compound, system, method, remark, "min. d(F–Hf), adsorbate F to surface Hf [Å]", "min. d(O–Hf), adsorbate O to surface Hf [Å]", "min. d(C–O), adsorbate C to surface O [Å]", d_min(H···O) for O-H···O hydrogen bonds donated by the surface [Å]
"hexafluoroacetylacetone (enol) adsorbed on hydroxylated monoclinic HfO2(001), with 7.6 bridging OH per nm²", molecularly adsorbed at 0.95 per nm², r2SCAN+rVV10, "at best metastable, as a reacted form is lower in r2SCAN+rVV10", 2.47, 2.18, 1.42, 1.92